DFT results

SiI3OCH(CH3)2 on Si/Ti-terminated Ti5Si3(0001) / rev-vdW-DF2 (remark: the program warned about an electronic state; an adsorbate has partly split) / shortest O–Ti bond length between adsorbate and surface 2.17 Å / shortest Si(adsorbate)–Si(surface) bond length 2.65 Å / shortest Si–Ti bond length between adsorbate and surface 2.74 Å / shortest I–Ti bond length between adsorbate and surface 2.74 Å / shortest I–Si bond length between adsorbate and surface 3.06 Å / r(C–C) within the adsorbate 1.51 Å